Computed values

formula; symmetry; case; method; result
CaPt2Au4; I4/mmm; +2.4% uniaxial strain along [110], other dimensions held; r²SCAN; "avg. NN distance r_NN 2.807 Å; minimum first-shell distance around Pt 2.730 Å; distance from platinum to the furthest atom in its first coordination sphere 2.886 Å"
CaSnO₃; R3̄; -4.5% (0001) biaxial strain, out-of-plane dimension fixed; HSE; "avg. NN distance r_NN 2.040 Å; minimum first-shell distance around Ca 2.206 Å; distance from calcium to the furthest atom in its first coordination sphere 2.380 Å"
NbCr₂Se₅S; Cm; ε = +1% along [010], all other strain components zero; rev-vdW-DF2; "avg. NN distance r_NN 2.448 Å; minimum first-shell distance around Se 2.467 Å; distance from selenium to the furthest atom in its first coordination sphere 2.610 Å"
Pt5Ni4Co; P4/mmm; +5.4% shear strain between [110] and [001]; GGA-PBEsol; "avg. NN distance r_NN 2.536 Å; minimum first-shell distance around Pt 2.531 Å; distance from platinum to the furthest atom in its first coordination sphere 2.704 Å"
anti-CdI2-type Ti₂O; -; ε = -3% along [11̄00], all other strain components zero; r²SCAN; "avg. NN distance r_NN 2.103 Å; minimum first-shell distance around O 2.103 Å; distance from oxygen to the furthest atom in its first coordination sphere 2.143 Å"
tetragonal YC₂; I4/mmm; under +5.4% shear between [100] and [001]; r²SCAN; "avg. NN distance r_NN 1.678 Å; minimum first-shell distance around Y 2.447 Å; distance from yttrium to the furthest atom in its first coordination sphere 2.711 Å"
Ni₆AlSe₂; I4mm; using the Ni₆AlTe₂ cell parameters; r²SCAN; avg. NN distance r_NN 2.426 Å
PtCuF₄; Immm; -; GGA-PBEsol; "avg. NN distance r_NN 1.959 Å; lattice parameter a 2.846 Å; lattice constant b 7.017 Å; lattice parameter c 7.814 Å; average Cu-site bond length (6 nearest neighbors) 2.036 Å"
LaCoAlGa; Cmc2₁; using the YCoAlGa cell parameters; GGA-PBEsol; "avg. NN distance r_NN 2.446 Å; average La-site bond length (13 nearest neighbors) 3.101 Å"
RuCuAl4; P4/mmm; +2.25% biaxial strain in the (001) plane, other dimensions held; r²SCAN; "avg. NN distance r_NN 2.543 Å; minimum first-shell distance around Al 2.539 Å; distance from aluminum to the furthest atom in its first coordination sphere 2.563 Å"
YCoIn₅; P4/mmm; ε = +2.4% along [001], all other strain components zero; r²SCAN; "avg. NN distance r_NN 2.848 Å; minimum first-shell distance around Y 3.217 Å; distance from yttrium to the furthest atom in its first coordination sphere 3.279 Å"
Rb6O2ClBr; Cmmm; on the lattice of K6O2ClBr; r²SCAN; "avg. NN distance r_NN 2.752 Å; average Rb-site bond length (2 nearest neighbors) 2.628 Å"
Al₅N₃PAs; Imm2; +1% (010) biaxial strain, out-of-plane dimension fixed; r²SCAN; "avg. NN distance r_NN 2.077 Å; minimum first-shell distance around As 2.356 Å; distance from arsenic to the furthest atom in its first coordination sphere 2.364 Å"
CdPb₃Zn₄Se₈; P3m1; using the CdHg₃Zn₄Se₈ cell parameters; HSE; "avg. NN distance r_NN 2.525 Å; average Pb-site bond length (4 nearest neighbors) 2.815 Å"
ZrPtS₄; P2/m; ε = +1% along [001], all other strain components zero; r²SCAN+D3(BJ); "avg. NN distance r_NN 2.448 Å; minimum first-shell distance around Pt 2.418 Å; distance from platinum to the furthest atom in its first coordination sphere 2.438 Å"
Nb₃Cr₅; Cmmm; using the V₃Cr₅ cell parameters; GGA-PBEsol; "avg. NN distance r_NN 2.451 Å; average Nb-site bond length (8 nearest neighbors) 2.480 Å"